Computed values

Within r2SCAN, SD-Li₂PO₂N is found to have a static relative permittivity of 6.
CsYHgSe3 in Cmcm was studied in r2SCAN+rVV10, where its static relative permittivity equals 13.
KNi₂S₃ in P-3m1, no. 164 was studied in r2SCAN, where its static relative permittivity equals 15.
Ba3Hf3O6(BO3)2 in P-62m was studied in r2SCAN, where its static relative permittivity equals 20.
Within r2SCAN, Sc₂Se₃ in R-3, no. 148 is found to have a static relative permittivity of 20.